Computed values

SCAN predicts that NbRh3 [Pm-3m] has a cell parameter a of 3.853 Å. Experiment gives it a = 3.865 Å (L1_2).

r2SCAN0 gives KFeO2 [Pbca] a theoretical band gap Eg of 6.08 eV.